Simulation summary

Bi2O2CN2 (Cmce)
functional: r2SCAN+rVV10
total magnetic moment per atom: 0.00 μB/atom

BaTl2S2 (R-3m)
functional: r2SCAN meta-GGA
ρ_calc: 6.32 g cm⁻³
energy above the lowest-energy combination of other phases: 0 meV atom⁻¹
cohesive energy of the solid: 3.66 eV/atom

AlOs3Sc2 (P63/mmc)
functional: r2SCAN meta-GGA
heat of formation: -0.49 eV/atom

AgRhC2O6 (R-3), temperature: 300
functional: Boltzmann equation in PET-MAD, on a structure that the potential relaxed and DFT didn't
direction-averaged lattice thermal conductivity at 300 K from the phonon BTE with a machine-learning interatomic potential: 3.58 W/(m K)
largest principal value of the lattice thermal conductivity tensor at 300 K (machine learning interatomic potential, phonon BTE): 4.43 W/(m K)
lowest directional lattice thermal conductivity at 300 K from the Boltzmann transport equation with a machine-learning interatomic potential: 1.89 W/(m K)
κL anisotropy (max/min) at 300 K from the phonon BTE with an ML potential: 2.34
isotropic average of κl at 300 K in the absence of isotopic disorder (MLFF-based Boltzmann transport calculation): 3.60 W/(m K)
mean ratio of phonon linewidth to phonon frequency at 300 K from the Boltzmann equation with MLIP force constants: 2.2 %

ordered CsAs0.5P0.5 (P212121), temperature: 300
functional: Boltzmann equation in PET-MAD, on a structure that the potential relaxed and DFT didn't
direction-averaged lattice thermal conductivity at 300 K from the phonon BTE with a machine-learning interatomic potential: 0.38 W/(m K)
largest principal value of the lattice thermal conductivity tensor at 300 K (machine learning interatomic potential, phonon BTE): 0.56 W/(m K)
lowest directional lattice thermal conductivity at 300 K from the Boltzmann transport equation with a machine-learning interatomic potential: 0.28 W/(m K)
κL anisotropy (max/min) at 300 K from the phonon BTE with an ML potential: 2.00
isotropic average of κl at 300 K in the absence of isotopic disorder (MLFF-based Boltzmann transport calculation): 0.38 W/(m K)
mean ratio of phonon linewidth to phonon frequency at 300 K from the Boltzmann equation with MLIP force constants: 4.3 %

GaNb6Te (Pm-3), (201) face
functional: DFT (PBEsol)
surface formation energy: 2.17 J/m^2

Rb4ThO4 (C2/m)
functional: r2SCAN meta-GGA
V/N: 23.0 Å^3/atom

CuCaSi (P63/mmc)
functional: DFT-LDA
heat of formation: -0.43 eV/atom

SnS8F2 (P1)
functional: r2SCAN meta-GGA
total magnetic moment per atom: 0.00 μB/atom

NaSiPS (I212121), wavelength: 1550
functional: crystal optics for second-harmonic generation (r2SCAN's bands, shifted to HSE06's gap)
birefringence at 1550 nm: 0.030
min. phase-matched λ2ω: 1163 nm

ordered PtIn1.5Ga0.5 (P42/mcm)
functional: r2SCAN+rVV10
heat of formation: -0.57 eV/atom

Tl5Mg2CaLi2 (P4/mmm)
functional: DFT (PBEsol)
heat of formation: -0.24 eV/atom

PdSnS (P213)
functional: DFT (PBEsol)
V/N: 19.0 Å^3/atom

Sn3PtBa (I4mm)
functional: r2SCAN meta-GGA
ρ(300 K): 21.4 micro-ohm cm

YThSe2 (R-3m)
functional: r2SCAN meta-GGA
V/N: 25.1 Å^3/atom

BiNaSe2 (R-3m), carriers: holes
functional: PBEsol, with the gap widened to HSE06's
high-frequency dielectric constant with the band gap corrected to the HSE06 value: 9.7
static dielectric constant ε0 with a scissor correction to the HSE06 gap: 39.8

Nb3LiK4O10 (Cm)
functional: HSE06 hybrid DFT
calculated minimum direct band gap: 4.42 eV

Al2YC2 (P-3m1)
functional: DFT (PBEsol)
phonon contribution to the resistivity at T = 300 K along the best-conducting axis: 8.30 micro-ohm cm
ratio of the largest to the smallest principal resistivity: 17.39
phonon contribution to the electrical resistivity at 77 K (Ziman formula): 1.05 micro-ohm cm
phonon-limited TCR at 300 K: 0.44 % per K
Drude transport lifetime τtr at T = 300 K: 16.8 fs
DFT-PBEsol intraband plasma frequency: 4.91 eV

Tl2K (Imma)
functional: DFT (PBE)
V/N: 36.7 Å^3/atom

OsCu2AlSi (I4mm)
functional: r2SCAN meta-GGA
total magnetic moment per atom: 0.00 μB/atom

SmBN2 (R-3m)
functional: r2SCAN meta-GGA
V/N: 15.2 Å^3/atom

Li3WO3N (P63mc)
functional: r2SCAN meta-GGA
V/N: 11.1 Å^3/atom

ThCuKTeS2 (Cmcm)
functional: r2SCAN meta-GGA
V/N: 29.7 Å^3/atom

HfTa12O29 (I-4m2)
functional: r2SCAN meta-GGA
V/N: 13.1 Å^3/atom

IOF3 (iodosyl trifluoride) (P212121)
functional: HSE06 hybrid DFT
calculated minimum direct band gap: 4.92 eV

Bi2Sr (Cmcm)
functional: r2SCAN meta-GGA
solar absorption efficiency of a flat surface: 39 %
localised surface plasmon Q factor (−ε1/ε2) for 633 nm light: 0.18
R(633 nm): 58 %
light transmittance τv of a layer of thickness 10 nm under daylight illumination: 32 %

Mg2BaP2 (I4/mmm)
functional: r2SCAN meta-GGA
total magnetic moment per atom: 0.00 μB/atom

Ba3ZrO5 (Pmm2), temperature: 300
functional: Boltzmann equation in r2SCAN
mean relative phonon linewidth at 300 K (BTE, r2SCAN): 16.4 %

PaN2 (Fm-3m)
functional: DFT (PBEsol)
V/N: 12.9 Å^3/atom

TlInS2-III (P63/mmc)
functional: HSE06 hybrid DFT
calculated band gap: 0.88 eV
lab value: TlInS2 (C2/c): band gap = 2.2 eV (indirect)

IrLaC (P42/mmc)
functional: r2SCAN meta-GGA
total magnetic moment per atom: 0.00 μB/atom

SnB2O3F2 (P31m)
functional: DFT (PBE)
remark: without LO-TO splitting
highest Γ-point phonon frequency: 1025 1/cm